We ran r²SCAN on TlScSe2 (P6_3/mmc, hexagonal) and found that its calculated band gap is 0.9 eV.
When Ba2C3 (C2/m, monoclinic) is calculated with r2SCAN+rVV10, the calculated band gap is 0.4 eV.
We ran r²SCAN on CdSiSe2S (C2221) and found that its calculated band gap is 2.7 eV.
We ran r2SCAN+U on Cs2MnSnO4 (Pca2_1, orthorhombic) and found that its calculated band gap is 1.9 eV.
When GeSb2O5 (Cmc21) is calculated with HSE06, the calculated band gap is 3.6 eV.
When KMn2HTe2 (Pmmn, orthorhombic) is calculated with r2SCAN+rVV10, the calculated band gap is 1.9 eV.
When GaAlSe3 (R3m, rhombohedral) is calculated with DD-r2SCANH with spin-orbit coupling, the calculated band gap is 2.5 eV.
We ran HSE06 on Sr8BiSb3Se2 (C2, monoclinic) and found that its calculated band gap is 1.6 eV.
We ran G0W0 with spin-orbit coupling on ordered LiIn0.75Al0.25Si (P-43m, cubic) and found that its calculated band gap is 0.8 eV.
We ran r2SCANh on CsBa2Pd2Si15 (F-43m, cubic) and found that its calculated band gap is 0.0 eV.
We ran HSE06 on Gd2Be3W2O12 (I4_1/acd, tetragonal) and found that its calculated band gap is 4.0 eV.
When Ge2TeI2 (R-3m, rhombohedral) is calculated with HSE06+D3, the calculated band gap is 1.5 eV.